Computed values

Task: estimate the r²SCAN+rVV10 result for 3-atom bismuth cluster on the (110) surface of molybdenum (lowest flat-lying form).
Answer: shortest Bi-Bi distance within the cluster 3.33 Å, shortest distance to a surface Mo atom 2.77 Å, net Bader charge on the cluster -0.62 e, net Hirshfeld spin moment on the cluster 0.0 μB and adhesion energy against the free cluster frozen in this shape (positive if bound) 10.76 eV

Task: estimate the r²SCAN+rVV10 result for a 4-atom Bi cluster on monolayer WSe2 (lowest heaped or upright form).
Answer: shortest Bi-Bi distance within the cluster 2.98 Å, shortest distance to a surface Se atom 3.85 Å, net Bader charge on the cluster 0.13 e, net Hirshfeld spin moment on the cluster 0.0 μB and adhesion energy against the free cluster frozen in this shape (positive if bound) 0.69 eV

Q: What does r²SCAN+rVV10 give for 2-atom bismuth cluster on the (111) surface of copper (lowest flat-lying form)?
A: The shortest Bi-Bi distance within the cluster is 3.11 Å, the shortest distance to a surface Cu atom is 2.63 Å, the net Bader charge on the cluster is 0.25 e, the net Hirshfeld spin moment on the cluster is 0.0 μB and the adhesion energy against the free cluster frozen in this shape (positive if bound) is 4.57 eV.

Task: estimate the r²SCAN+rVV10 result for a 5-atom Bi cluster on Ru(0001), with a quarter layer of O in hcp hollows (2×2) (lowest flat-lying form) (remark: the slab's magnetism may be an artefact).
Answer: shortest Bi-Bi distance within the cluster 3.04 Å, shortest distance to a surface Ru atom 2.64 Å, net Bader charge on the cluster 1.48 e, net Hirshfeld spin moment on the cluster 0.0 μB and adhesion energy against the free cluster frozen in this shape (positive if bound) 11.60 eV

Task: estimate the DFT-PBEsol result for Bi_4 on β-Mo2N-structured tetragonal W2N(001), bare surface (lowest flat-lying form) (remark: the surface is metastable, as it has a lower form).
Answer: shortest Bi-Bi distance within the cluster 2.98 Å, shortest distance to a surface N atom 2.83 Å, net Bader charge on the cluster -0.43 e, net Hirshfeld spin moment on the cluster 0.0 μB and adhesion energy against the free cluster frozen in this shape (positive if bound) 12.98 eV

Q: What does r²SCAN+rVV10 give for a 2-atom Bi cluster on Si(111), with one H on each top Si atom (lowest flat-lying form)?
A: The shortest Bi-Bi distance within the cluster is 2.66 Å, the shortest distance to a surface H atom is 3.14 Å, the net Bader charge on the cluster is 0.05 e, the net Hirshfeld spin moment on the cluster is 0.0 μB and the adhesion energy against the free cluster frozen in this shape (positive if bound) is 0.24 eV.

Task: estimate the r²SCAN+rVV10 result for Bi_3 cluster on monolayer MoS2 (lowest heaped or upright form).
Answer: shortest Bi-Bi distance within the cluster 2.82 Å, shortest distance to a surface S atom 2.75 Å, net Bader charge on the cluster 0.42 e, net Hirshfeld spin moment on the cluster 0.5 μB and adhesion energy against the free cluster frozen in this shape (positive if bound) 0.56 eV

Q: What does DFT-PBEsol give for a 6-atom Bi cluster on bare distorted cubic TaN(100) (lowest heaped or upright form) (remark: a soft, vacancy-free slab, unlike the real crystal)?
A: The shortest Bi-Bi distance within the cluster is 3.01 Å, the shortest distance to a surface Ta atom is 2.94 Å, the net Bader charge on the cluster is -0.59 e, the net Hirshfeld spin moment on the cluster is 0.0 μB and the adhesion energy against the free cluster frozen in this shape (positive if bound) is 7.35 eV.

Q: What does r²SCAN+rVV10 give for an adsorbed bismuth cluster of 5 atoms on clean monoclinic HfO2(-111) (lowest flat-lying form)?
A: The shortest Bi-Bi distance within the cluster is 2.88 Å, the shortest distance to a surface O atom is 2.19 Å, the net Bader charge on the cluster is 0.24 e, the net Hirshfeld spin moment on the cluster is 0.9 μB and the adhesion energy against the free cluster frozen in this shape (positive if bound) is 2.50 eV.